Compound, System, Functional, Remark, Result
step in which adsorbed C2H2 and adsorbed O react to give adsorbed CHC and adsorbed OH on Mo(110), -, harmonic transition-state theory on rev-vdW-DF2, this method missed its lab check on barriers, "log₁₀(k_1/s⁻¹), forward step, per site with θ = 1 for each adsorbed reactant, T = 200 °C -4.1; log₁₀(k_1/s⁻¹), forward step, per site with θ = 1 for each adsorbed reactant, T = 300 °C -1.1; log₁₀(k_1/s⁻¹), forward step, per site with θ = 1 for each adsorbed reactant, T = 400 °C 1.1; log10 k_b (s⁻¹ per site, unit coverages) at 300 °C 8.3"
RuH(PF2)(PF3)2* → Ru(PF2)(PF3)2* + H* on Ru(0001), -, harmonic transition-state theory on optB88-vdW//rev-vdW-DF2, the same calculation in rev-vdW-DF2 missed its lab check on barriers, "log10 of the rate constant of the forward reaction in s⁻¹ at 200 °C 10.9; log10 of the rate constant of the forward reaction in s⁻¹ at 300 °C 11.3; log10 of the rate constant of the forward reaction in s⁻¹ at 400 °C 11.6; log10 k_b (s⁻¹ per site, unit coverages) at 300 °C 11.5"
IrHF5* → IrF5* + H* on Ir(111), -, harmonic transition-state theory on r2SCAN+rVV10//rev-vdW-DF2, the same calculation in rev-vdW-DF2 missed its lab check on barriers, "log10 of the rate constant of the forward reaction in s⁻¹ at 200 °C 13.0; log10 of the rate constant of the forward reaction in s⁻¹ at 300 °C 13.1; log10 of the rate constant of the forward reaction in s⁻¹ at 400 °C 13.1; log10 k_b (s⁻¹ per site, unit coverages) at 300 °C 5.8"
reaction Ti(CH3)2Cp2* + H* → Ti(CH3)Cp2* + CH4* on Al-terminated Al3Ti(110), -, harmonic transition-state theory on rev-vdW-DF2, this method missed its lab check on barriers, "log₁₀(k_1/s⁻¹), forward step, per site with θ = 1 for each adsorbed reactant, T = 200 °C -0.5; log₁₀(k_1/s⁻¹), forward step, per site with θ = 1 for each adsorbed reactant, T = 300 °C 2.0; log₁₀(k_1/s⁻¹), forward step, per site with θ = 1 for each adsorbed reactant, T = 400 °C 3.8; log10 k_b (s⁻¹ per site, unit coverages) at 300 °C -7.2"
elementary step Me-amd_ads + CH3OH_ads → HMe-amd_ads + CH3O_ads on the (111) facet of Rh, "HMe-amd: N,N'-dimethylacetamidine, Me-amd: N,N'-dimethylacetamidinate", harmonic transition-state theory on optB88-vdW//rev-vdW-DF2, the same calculation in rev-vdW-DF2 missed its lab check on barriers, "log₁₀(k_1/s⁻¹), forward step, per site with θ = 1 for each adsorbed reactant, T = 200 °C 9.9; log₁₀(k_1/s⁻¹), forward step, per site with θ = 1 for each adsorbed reactant, T = 300 °C 9.9; log₁₀(k_1/s⁻¹), forward step, per site with θ = 1 for each adsorbed reactant, T = 400 °C 10.0; log10 k_b (s⁻¹ per site, unit coverages) at 300 °C 11.8"
reaction C2H2* → 2 CH* on Si-terminated tetragonal MoSi2(112) precovered with 7.3 Si per nm², 1.24 nm² surface supercell, harmonic transition-state theory on r2SCAN+rVV10//rev-vdW-DF2, "the same calculation in rev-vdW-DF2 missed its lab check on clean surfaces' barriers; the surface itself rearranges; the layer rearranges into a lower form than its reference; the barrier may be too high, as the path starts above the reactants' lowest state; counts from the reactant's rearranged layer; the top may be too high, as its layer is in a higher form than the reactant's; the search may have missed a lower arrangement of the layer", log10 of the rate constant of the forward reaction in s⁻¹ at 200 °C -7.8; log10 of the rate constant of the forward reaction in s⁻¹ at 300 °C -4.2; log10 of the rate constant of the forward reaction in s⁻¹ at 400 °C -1.6
the reaction RuH2* → RuH* + H* on Al-terminated RuAl(100), -, harmonic transition-state theory on optB88-vdW//rev-vdW-DF2, the same calculation in rev-vdW-DF2 missed its lab check on barriers, "log10 of the rate constant of the forward reaction in s⁻¹ at 200 °C 2.0; log10 of the rate constant of the forward reaction in s⁻¹ at 300 °C 4.1; log10 of the rate constant of the forward reaction in s⁻¹ at 400 °C 5.6; log10 k_b (s⁻¹ per site, unit coverages) at 300 °C 9.9"
reaction CCCC* → 2 C2* on Al-terminated γ-TiAl(110), -, harmonic transition-state theory on optB88-vdW//rev-vdW-DF2, the same calculation in rev-vdW-DF2 missed its lab check on barriers, "log10 of the rate constant of the forward reaction in s⁻¹ at 200 °C 6.2; log10 of the rate constant of the forward reaction in s⁻¹ at 300 °C 7.5; log10 of the rate constant of the forward reaction in s⁻¹ at 400 °C 8.4; log10 k_b (s⁻¹ per site, unit coverages) at 300 °C 6.5"